Computed values

formula	symmetry	case	theory	work function [eV]
(1 0 0) YTiNbIr2 surface	I-4m2, tetragonal	slab thickness = 6.5 Å	rev-vdW-DF2	4.2
(1 1 0) Hf3Cu surface	P4/mmm, tetragonal	slab thickness = 4.4 Å	MS-PBEl	3.9